monoclinic Zn₂Ag₃Sr₂ in C2/m was studied in DFT (r2SCAN), where its bare conduction-electron plasma energy Ep equals 4.69 eV, its lowest unscreened intraband plasma energy over electric-field directions equals 3.74 eV, its lowest volume plasmon energy Ep equals 8.54 eV, its plasmonic quality factor −ε1/ε2 at 633 nm equals 0.92, its solar absorptance αs (opaque) equals 32 % and its T_lum (film thickness 10 nm) equals 40 %.